* NbW2C3 [P-6m2], N substituting for C (next to 6 W), 1 in 12: HSE06 DOS within ~0.4 eV of EF 0.239 states/eV per atom
* monoclinic KV5S8 [C2/m, no. 12], neutral vanadium monovacancy (site 2 of 3), 28-atom supercell, elemental reference states: PBEsol defect formation energy 2.7 eV
* tetragonal Pt [I4/mmm, no. 139], (1 1 0) slab, film 7.1 angstroms in thickness: WC (remark: doubtful: it includes the strain energy of another functional's geometry) specific surface energy 1.8 J m-2 [experiment: Pt (phase not stated): mean surface energy = 2.28 J/m² (at melting point)]
* monoclinic Ti2PdNiSi4 [Pm, no. 6], Zr substitutional on Ti (7-fold site), 1 of 8 replaced: r²SCAN a 5.047 angstrom, cell parameter along the b axis 3.829 angstrom, c-axis length 5.721 angstrom, mean dopant-site bond length (CN = 7) 2.720 angstrom, relative change in volume per atom 1.379 %
* trigonal Ta4Al2CN [P-3m1, no. 164]: r2SCAN+SOC DOS within ~0.2 eV of EF 0.262 states/eV per atom
* orthorhombic Ru2CoAl3 [Fmmm, no. 69], Ga substitutional on Al (next to 2 Co and 6 Ru), 1 of 12 replaced: r²SCAN DOS within ~0.4 eV of EF 0.586 states/eV per atom
* Zr4N5, (100) slab, approx. thickness 11 Å, O instead of the outermost N: WC DOS within ~0.2 eV of EF 0.200 states/eV per atom
* tetragonal Sc3MnNi2 [P4/mmm, no. 123]: PBEsol E_f -0.3 eV atom⁻¹
* triclinic PtFe5 [P-1, no. 2]: MACE-MPA-0 (machine-learned potential) mean atomic volume 13 Å³/atom
* tetragonal Sc3Ir2Zn [P4/mmm, no. 123], (1 1 0) slab, film 4.5 angstroms in thickness: HSE06 (remark: doubtful) DOS within ~0.2 eV of EF 0.405 states/eV per atom
* cubic Mg4Zr4Pd3AuIn4 [P-43m, no. 215]: PBEsol E_f -0.4 eV atom⁻¹
* monoclinic Cs2SrSn2S4 [C2/m, no. 12], (1 0 0) slab, film 7.9 angstroms in thickness: HSE06 theoretical Eg^dir 2.421 eV